Computed values

At the HSE06 level, migration of the Co interstitial in rhombohedral perovskite lanthanum aluminate (path: the lowest for long-range travel, charge 0) (remark: rough, as the host's stress is far from linear; a rival form or path lies close; depends on the cell's size; not checked against measurements) shows an activation volume for migration (positive when the barrier increases with pressure) of 5.0 Å3.